Computed values

Q: What does r2SCAN + T-matrix and Boltzmann transport give for a Ru substitutional on C in zinc-blende SiC (charge-neutral) (remark: this method missed its lab check; may not be converged in the phonon mesh)?
A: The threshold defect concentration (lowering the lattice thermal conductivity at 300 K by 10%) is 3.2e+18 cm⁻³ and the threshold defect concentration (lowering the lattice thermal conductivity at 300 K by 50%) is 5.4e+19 cm⁻³.

Task: estimate the PBE0-D3(BJ)//ωB97X-D3(BJ) result for the gas-phase ion-pair dissociation e⁻ + MoO2 → MoO⁺ + O⁻ + e⁻ (remark: not checked against measurements; a ground state's spin is unsure).
Answer: thermochemical threshold energy at 0 K 12.42 eV

Task: estimate the harmonic transition-state theory on rev-vdW-DF2 result for CCHCHCCHC* → CCHCHC* + CHC* on Co(0001) (remark: this method missed its lab check on barriers; the saddle has no imaginary mode on a rigid slab; the barrier may be too low, as DFT didn't follow the whole path).
Answer: log10 of the forward rate constant in s⁻¹ (200 °C) 3.6, log10 of the forward rate constant in s⁻¹ (300 °C) 5.3, log10 of the forward rate constant in s⁻¹ (400 °C) 6.6 and log10 of the backward rate constant in s⁻¹ (300 °C, per site at unit coverages) 4.6

Q: What does r2SCAN+rVV10//rev-vdW-DF2 give for the reaction Ni(Cp)* → Ni* + (Cp)* on Al/Ni-terminated NiAl(110) precovered with 2.4 Ni(Cp) per nm² (1.64 nm² cell) (remark: the same calculation in rev-vdW-DF2 missed its lab check on clean surfaces' barriers; the barrier may be too high, as the path starts above the reactants' lowest state; the saddle has no imaginary mode on a rigid slab; a lower path may have been missed; DFT didn't follow the whole path)?
A: The activation barrier from the adsorbed reactant is 1.62 eV and the reverse activation barrier from the separately adsorbed products is 0.85 eV.

Task: estimate the B2GP-PLYP-D3(BJ)//ωB97X-D3(BJ) result for the capture of a free electron by vapor-phase Rh(C2H4)(CO) with dissociation to Rh(C2H4)⁻ + CO (remark: not checked against measurements).
Answer: thermochemical threshold energy at 0 K 1.58 eV

Q: What does r²SCAN give for B1 HfN (r²SCAN geometry)?
A: The product ρλ of resistivity and mean free path (constant mean free path) is 6.58 ×10⁻¹⁶ Ω m².

Task: estimate the r²SCAN result for vacancy-compensated Ga-doped Pca2₁ ZrO2, Ga on 12.5% of cation sites and vacancies on 3.12% of O sites (film orientation (001), 0% biaxial strain, Zr28Ga4O62 simulation cell, one quasi-random structure) (remark: not checked against measurements; the polar phase is strongly distorted).
Answer: lattice constant a 5.283 Å, lattice constant b 5.054 Å and lattice constant c 5.090 Å

Task: estimate the r2SCAN+rVV10//rev-vdW-DF2 result for atomic I adsorbed on Sc/Si-terminated ScSi(010) (axes c < a < b) (remark: the same calculation in rev-vdW-DF2 missed its lab check; the program warned about an electronic state).
Answer: adsorption energy (negative if bound) -3.99 eV and formation energy (against HI(g) and H2(g)) -2.90 eV

Q: What does r2SCAN+rVV10 give for the TiC/o-Hf0.5Zr0.5O2/TiC stack in short circuit ((001)-oriented Pca2_1 film, C-terminated (111) electrodes) (8 cation planes thick, ordered alloy, rock-salt TiC strained to fit the film, single domain, polarization counted from cubic fluorite, planes counted from the interface that the polarization points away from) (remark: not checked against measurements; an electrode reconstructed; an interface reacted)?
A: The density of states at the Fermi level in cation plane 1 is 0.057 per eV per cation, the density of states at the Fermi level in cation plane 2 is 0.0025 per eV per cation, the density of states at the Fermi level in cation plane 3 is 0.00021 per eV per cation, the density of states at the Fermi level in cation plane 4 is 1.1e-05 per eV per cation, the density of states at the Fermi level in cation plane 5 is 3e-05 per eV per cation and the density of states at the Fermi level in cation plane 6 is 0.00039 per eV per cation.

Task: estimate the B3LYP-D4/C-PCM result for aqueous Si(OCH3)2(CH2OC(O)(CH2CH2CH3))-OCH3 (starting species, no attack yet on the dash-marked bond).
Answer: Si-O distance (bond to the leaving group) 1.632 Å

Task: estimate the r2SCAN+rVV10 result for one H2 molecule in a-HfO2 (closest guest–host pair H···O at 1.82 Å, in one cell's bottleneck, bounded by a ring of 4 Hf plus 4 O and centred 1.61 Å from the nearest atom of the glass without the guest) (remark: not checked against measurements; a learned potential made the glass; for the intact gas, which may also react with the glass).
Answer: barrier to permeation (highest point of the easiest path through the glass, relative to the free gas) 1.94 eV, barrier to diffusion (highest point of the easiest path through the glass, relative to the lowest site) 1.83 eV and zero-point correction to the barrier to permeation 0.22 eV

Q: What does RPBE on rescaled rev-vdW-DF2 geometries give for Ga in place of one Al atom 4.7 Å below the Al-terminated θ-CuAl2(001) surface (remark: the same calculation in rev-vdW-DF2 missed its lab check on pure metals)?
A: The substitution energy (Ga taken from gaseous GaH3 minus 3/2 H2, Al returned to solid Al) is -0.97 eV.

Q: What does r2SCAN on r2SCAN+rVV10 geometries give for a surface Rh atom (bonded to H and 9 Rh, and to Si of the adsorbate; 0.1 Å above the adsorbate-free surface's top heavy atom; one of 3 alike) beside the adsorbed product of the step SiH3* → SiH2* + H* (earlier: SiH4 dissociates at its bond to H) on clean Rh(111) (adsorbate coverage of 1.01 per nm²) (remark: two H had left the Si atom beforehand, which the equation doesn't show; the product may have lower forms)?
A: The Bader charge of Rh (ground state) is -0.30 e and the Bader charge of Rh (with the core hole, counting its charge) is -0.34 e.

Task: estimate the r2SCAN-D4//ωB97X-D3(BJ) result for the polar dissociation of an isolated PtBr(CO) molecule to PtBr⁻ and CO⁺ by electron impact (remark: not checked against measurements; includes a large, rough spin-orbit shift).
Answer: thermochemical threshold energy at 0 K 14.51 eV

Task: estimate the ωB97X-D3(BJ) result for gaseous PH2F⁺ (doublet, cation of: fluorophosphine).
Answer: harmonic wavenumber (mode 1 of 6 in ascending order) 826 cm-1, harmonic wavenumber (mode 2 of 6 in ascending order) 863 cm-1, harmonic wavenumber (mode 3 of 6 in ascending order) 1024 cm-1, harmonic wavenumber (mode 4 of 6 in ascending order) 1054 cm-1, harmonic wavenumber (mode 5 of 6 in ascending order) 2460 cm-1 and harmonic wavenumber (mode 6 of 6 in ascending order) 2523 cm-1

Task: estimate the optB88-vdW//r2SCAN+rVV10 result for the reaction Ru(EtCp)2 → Ru(EtCp)* + EtCp* (Ru(EtCp)2 = bis(ethylcyclopentadienyl)ruthenium) at a full inhibitor layer of pyridine (bound by pyridine → C5H4N* + ½ H2; 4.7 per nm²), less one molecule per cell, on clean W(110) (1.48 nm² surface unit cell) (remark: not checked against measurements; a product has no bond to the surface, and might desorb; the inhibitors move aside, over an unknown barrier).
Answer: reaction energy (from the separated reactants to the adsorbed products) -0.12 eV

Q: What does r2SCAN with spin–orbit coupling + Boltzmann transport with a constant relaxation time give for Mo2BC (Cmcm) (r2SCAN structure, axes c < a < b) (remark: the same calculation in r2SCAN missed its lab check on Hall coefficients for a constant mean free path; the lattice has imaginary phonons at 295 K in one or more functionals; so anisotropic that a polycrystal's value can lie far from the mean)?
A: The ordinary weak-field Hall coefficient at 295 K (negative if electron-like) (field along a) is -1.94 ×10⁻¹⁰ m³/C, the ordinary weak-field Hall coefficient at 295 K (negative if electron-like) (field along b) is -1.37 ×10⁻¹⁰ m³/C, the ordinary weak-field Hall coefficient at 295 K (negative if electron-like) (field along c) is -2.77 ×10⁻¹⁰ m³/C and the ordinary weak-field Hall coefficient at 295 K (negative if electron-like) (averaged over directions) is -2.03 ×10⁻¹⁰ m³/C.

Task: estimate the r2SCAN+rVV10//PBE0-D3(BJ) result for the gas-phase reaction BH2I → BI + H2 (remark: the same calculation in ωB97M-V missed its lab check on main-group barriers).
Answer: activation enthalpy at 298 K (one step) 345.0 kJ/mol

Task: estimate the r2SCAN with semicore states result for an O atom (bonded to 2 Ga and 2 Zn at 1.88 to 2.12 Å) in amorphous oxide with a metal composition of In:Ga:Zn = 2:3:1 (quenched structure 1, no defects) (remark: such values missed their lab check; a learned potential made the glass).
Answer: quadrupole coupling C_Q of ¹⁷O -3.06 MHz

Q: What does harmonic transition-state theory on optB88-vdW//rev-vdW-DF2 give for *CH2OH → *HCHO + *H on Mo5Si3(110) (Si-terminated) (remark: the same calculation in rev-vdW-DF2 missed its lab check on barriers)?
A: The log10 of the forward rate constant in s⁻¹ (200 °C) is 5.5, the log10 of the forward rate constant in s⁻¹ (300 °C) is 6.8, the log10 of the forward rate constant in s⁻¹ (400 °C) is 7.7 and the log10 of the backward rate constant in s⁻¹ (300 °C, per site at unit coverages) is -2.1.

Task: estimate the r2SCAN+rVV10 result for vacancy-compensated Mg-doped Pca2₁ ZrO2, Mg on 3.12% of cation sites and vacancies on 1.56% of O sites (film orientation (001), -1% biaxial strain, Zr31MgO63 simulation cell, one quasi-random structure).
Answer: volume per cation site 33.43 Å³, mean polar displacement of the anions from their fluorite sites 0.282 Å and mean in-plane stress (positive if tensile) -4.5 GPa

Task: estimate the ωB97M-V/SMD//B3LYP-D4 result for Ge–Si bond cleavage in GeH2(OH)-SiH3 (a cluster model of SiGe) by HF2⁻ in aqueous solution (direct reaction in 1 M etchant without forming an adduct, 3 extra explicit solvent waters) (remark: this method missed its lab check).
Answer: electronic energy of the reactant complex relative to the separated reactants -33.7 kJ/mol, electronic energy of the first transition state relative to the separated reactants (Ge-F forms and Ge-Si breaks) 89.7 kJ/mol, electronic energy of the intermediate relative to the separated reactants (with the bond broken and a new group on the center) 87.0 kJ/mol, electronic energy of the second transition state relative to the separated reactants (2 H transfers) 96.2 kJ/mol and electronic energy of the product complex relative to the separated reactants -72.3 kJ/mol

Q: What does LDA give for (Al, V) co-doped rutile TiO2 with 1 Al and 1 V on Ti sites in 8 formula units (most stable of the configurations tested, unstressed P1 structure, axes as in ideal rutile with a ≤ b) (remark: not checked against measurements; the cell is polar, so this may be a frozen ferroelectric's response; undoped rutile TiO2 comes out much too soft; includes local shifts around the defects)?
A: The ionic polarization from formal charges is 12.1 μC/cm².

Task: estimate the harmonic transition-state theory on RPBE//rev-vdW-DF2 result for dissociation of adsorbed CH3CCH into CH3CC* and H* on Si-terminated t-MoSi2(112) (tetragonal) (remark: the surface itself rearranges).
Answer: log10 of the backward rate constant in s⁻¹ (300 °C, per site at unit coverages) 2.7

Task: estimate the optB88-vdW//rev-vdW-DF2 result for HCOOH* → CHOH* + O* on Mo(110) precovered with 7.1 F/nm² (1.12 nm² surface supercell) (remark: the same calculation in rev-vdW-DF2 missed its lab check on clean surfaces' barriers; the barrier may be too high, as the path starts above the reactants' lowest state; the layer rearranges into a higher form than its reference, and a lower one may exist; any barrier to entering the layer is left out).
Answer: energy of the transition state relative to the gas-phase reactant -0.91 eV

Task: estimate the ωB97X-D3(BJ) result for the product complex (PC) for CuCl + HI → CuI + HCl (protolysis, gas phase) (spin multiplicity 1).
Answer: entropy at 298 K and 1 bar relative to the separated reactants -115.1 J/(mol K) and total Hirshfeld charge on the first reactant's atoms 0.24 e

Q: What does r2SCAN-D4//ωB97X-D3(BJ) give for the gas-phase dissociative ionization e⁻ + SnMe2Et → SnMe2⁺ + C2H5 + 2 e⁻ (remark: not checked against measurements)?
A: The thermochemical threshold energy at 0 K is 8.96 eV.

Q: What does r²SCAN give for an In atom (with a share of the trapped electrons; neighbours O at 2.02, 2.11, 2.12 and 2.19 Å; nearest metal Zn at 2.96 Å; 2.21 Å from the defect) at an O vacancy holding one H (charge -1; as H on metal; the missing O was bonded to 3 In and 1 Ga; nearest metals Ga at 1.6 Å, In at 2.2 Å, In at 2.4 Å, In at 2.5 Å and Ga at 3.4 Å) in amorphous In-Ga-Zn oxide (In:Ga:Zn = 2:1:2) (remark: such values missed their lab check, which had only other elements; a learned potential made the glass; the structure isn't a minimum in HSE06; it may ionize in a larger cell; metals trap two of the electrons, and in HSE06 such forms are almost never as stable as charge +1; the sign means little, as η is near 1)?
A: The quadrupole coupling C_Q of ¹¹⁵In is -257 MHz and the field-gradient asymmetry η is 0.92.

Q: What does r2SCAN+rVV10 give for the band of the antisymmetric Si-H stretch of SiH2 bonded to two Si (one mode per cell) at the reacting site after the step Si2H6(g) → Si2H5* + H* (at an adatom and the nearest rest atom (bare Si and bare Si)) on clean Si(111)-2×2 with adatoms (1.5 nm² supercell) (remark: the product may have lower forms)?
A: The harmonic wavenumber is 2178 cm-1, the anharmonic wavenumber (Morse estimate) is 2100 cm-1 and the harmonic wavenumber with D in place of H is 1573 cm-1.

Q: What does HSE06 give for a vacancy of Hf next to a vacancy of O in HfZrO4 (Pc) (polar orthorhombic phase, Hf and Zr in alternate (001) planes, charge -1, spin 1/2, on the O site with 2 Hf and 1 Zr at a mean 2.11 Å, about C1 symmetry, nucleus: O with 1 Hf at 2.09 Å and 2 Zr at 2.10 to 2.12 Å, 2.72 Å from the atom with the most spin) (remark: this charge is never the stable one)?
A: The net p spin on the atom (in its PAW sphere) is 0.016 electrons.

Task: estimate the r²SCAN result for monoclinic ZrO2, space group P21/c, with Ge substituted on 6.25% of the cation sublattice (film constrained in plane to the (001) net of the polar phase, biaxially strained by +2%, own lowest-energy orientation, alloy modeled by one Zr30Ge2O64 SQS) (remark: not checked against measurements).
Answer: mean static permittivity (at fixed strain) 20.1, static permittivity normal to the film (at fixed strain, with its long axis in the film's plane and its twofold axis in the film's plane) 22.3, mean optical permittivity 4.80, lowest principal static permittivity (at fixed strain) 17.2, middle principal static permittivity (at fixed strain) 20.7 and highest principal static permittivity (at fixed strain) 22.4

Task: estimate the harmonic transition-state theory on RPBE//rev-vdW-DF2 result for the reaction CH2NH* → CH2* + NH* on Mo/N-terminated β-Mo2N(001).
Answer: log10 of the forward rate constant in s⁻¹ (200 °C) -2.4, log10 of the forward rate constant in s⁻¹ (300 °C) 0.4, log10 of the forward rate constant in s⁻¹ (400 °C) 2.4, log10 of the backward rate constant in s⁻¹ (300 °C, per site at unit coverages) -3.4 and log10 of the reaction probability per collision from the gas (300 °C) -4.5